Calculations on Ca3Al2TiSi3O13F2 [P-1] with r²SCAN yield a bulk modulus of 139 GPa.

With r²SCAN, we obtain for Ag16Ta15ReO48 [R-3] a bulk modulus of 193 GPa.

With r²SCAN, we obtain for TaMo<sub>2</sub> [Fmmm] a bulk modulus of 249 GPa.

Calculations on LiFeSi<sub>4</sub>O<sub>10</sub> [P2/c] with r²SCAN+U yield a bulk modulus of 46 GPa.